| formula | space group | system | method | remark | principal ¹⁹⁵Pt hyperfine value (smallest in size) [MHz] | principal ¹⁹⁵Pt hyperfine value (middle in size) [MHz] | principal ¹⁹⁵Pt hyperfine value (largest in size) [MHz] | core-polarization part of the isotropic ¹⁹⁵Pt hyperfine coupling [MHz] |
|---|---|---|---|---|---|---|---|---|
| Si | - | complex formed by a N substitutional and a Pt substitutional (N_Si–Pt_Si), charge 0, spin 1/2, about C1 symmetry, nucleus: Pt with 3 Si at 2.33 to 2.37 Å and 1 N at 2.48 Å, part of the defect and with the most spin | HSE | transition-metal guests' couplings missed their lab check; this charge is never the stable one; much of the isotropic part may be the PAW potential's error; the orbital term is left out, and may be large | 260 | -548 | -612 | -159 |
| GaInO₄Zn | P2/m | Pt incorporated on the Ga sublattice (Pt_Ga), Ga and Zn ordered in rows, charge +2, spin 1/2, about C1 symmetry, nucleus: Pt with 5 O at 1.85 to 2.03 Å, part of the defect and with the most spin | HSE | transition-metal guests' couplings missed their lab check; much of the isotropic part may be the PAW potential's error; the orbital term is left out, and may be large | -596 | -836 | -1482 | -916 |